First-principles data

Formula & Case & Theory & Remark & Change in the ferromagnetic slab's spin moment on coating [μB per molecule] \\
\hline
bare Co(0001) substrate & ordered monolayer of the phosphonic acid C8H19O3P (R-PO(OH)2 → RPO3H* + ½ H2, R = octyl), coverage 3.17 molecules nm⁻², 1 per surface cell & optB88-vdW on rev-vdW-DF2 geometries & not checked against measurements; uncertain by about 0.2 μB & 0.1 \\